Computed values

r2SCAN meta-GGA gives W (Im-3m, No. 229) (relaxed [111] tensile loading at a fixed hydrostatic pressure of −2 GPa, stress and strain measured from equilibrium at that pressure) an enthalpy per atom at 1% tensile strain relative to zero strain of 1.9 meV per atom, an enthalpy per atom at 2.5% tensile strain relative to zero strain of 11.4 meV per atom, an enthalpy per atom at 5% tensile strain relative to zero strain of 41.2 meV per atom, an enthalpy per atom at 7.5% tensile strain relative to zero strain of 85.9 meV per atom, an enthalpy per atom at 10% tensile strain relative to zero strain of 141.4 meV per atom and an enthalpy per atom at 12.5% tensile strain relative to zero strain of 205.0 meV per atom.

r2SCAN meta-GGA gives Al (Fm-3m, No. 225) (relaxed [111] tensile loading at a fixed hydrostatic pressure of −2 GPa, stress and strain measured from equilibrium at that pressure) an enthalpy per atom at 15% tensile strain relative to zero strain of 85.4 meV per atom.

r2SCAN meta-GGA predicts that TiN (Fm-3m, No. 225) (relaxed [111] tensile loading at a fixed hydrostatic pressure of −2 GPa, stress and strain measured from equilibrium at that pressure) has an enthalpy per atom at 1% tensile strain relative to zero strain of 1.4 meV per atom, an enthalpy per atom at 2.5% tensile strain relative to zero strain of 8.3 meV per atom, an enthalpy per atom at 5% tensile strain relative to zero strain of 32.5 meV per atom, an enthalpy per atom at 7.5% tensile strain relative to zero strain of 71.7 meV per atom, an enthalpy per atom at 10% tensile strain relative to zero strain of 124.9 meV per atom and an enthalpy per atom at 12.5% tensile strain relative to zero strain of 191.3 meV per atom.

r2SCAN meta-GGA gives MoSi2 (I4/mmm) (C11b structure, under a constant hydrostatic pressure of 8 GPa, in tension along [100], other stresses relaxed, stress and strain counted from the hydrostatic state) an enthalpy per atom at 1% tensile strain relative to zero strain of 1.6 meV per atom, an enthalpy per atom at 2.5% tensile strain relative to zero strain of 10.0 meV per atom, an enthalpy per atom at 5% tensile strain relative to zero strain of 38.6 meV per atom, an enthalpy per atom at 7.5% tensile strain relative to zero strain of 83.2 meV per atom, an enthalpy per atom at 10% tensile strain relative to zero strain of 141.5 meV per atom and an enthalpy per atom at 12.5% tensile strain relative to zero strain of 211.2 meV per atom.